Simulation summary

Calculations on rubidium lead trichloride (space group #167) with WC yield a cell volume per atom of 34.0 Å^3/atom.